crystal	symmetry	theory	result
Bi4Sc5Se	C2/m	DFT (r2SCAN)	calculated density 7.35 g/cc; energy relative to competing phases 34 meV atom⁻¹; E_coh 4.19 eV atom⁻¹; electronic density of states at the Fermi level N(E_F) 0.30 per eV per atom
Sm3Cu4Ge4	Immm	DFT (r2SCAN)	calculated density 8.26 g/cc; energy relative to competing phases -1 meV atom⁻¹; electronic density of states at the Fermi level N(E_F) 0.20 per eV per atom
Zr5Sb3S	P6_3/mcm	DFT (r2SCAN)	calculated density 7.50 g/cc; energy relative to competing phases -6 meV atom⁻¹; E_coh 5.39 eV atom⁻¹; electronic density of states at the Fermi level N(E_F) 0.50 per eV per atom
GaCo3Nb2	P6_3/mmc	DFT (r2SCAN)	calculated density 8.72 g/cc; energy relative to competing phases 55 meV atom⁻¹; E_coh 5.20 eV atom⁻¹; electronic density of states at the Fermi level N(E_F) 0.70 per eV per atom